Calculated properties

## Ru on an Al site at the Σ5 (310)[001] symmetric tilt grain boundary of θ-phase CuAl2, 1 solute atom per 0.91 nm²
RPBE results
remark: not checked against measurements
lowest segregation energy, referenced to a substitutional site in bulk CuAl2 (negative values favour segregation): -0.73 eV

## uncovered (0001) face of ruthenium, C atom (in C2H5Zn; bonded to 2 H, C and Zn) of the adsorbed product of the step ZnEt2 → ZnEt* + Et*, 0.99 nm⁻² coverage
PBEsol ΔSCF on r2SCAN+rVV10 geometries results
remark: its lab check passed, but had no case like this; the product may have lower forms; a charge-transfer final state, so the main line may lie higher
C 1s binding energy (referenced to the Fermi level, calibrated to one measured line): 283.09 eV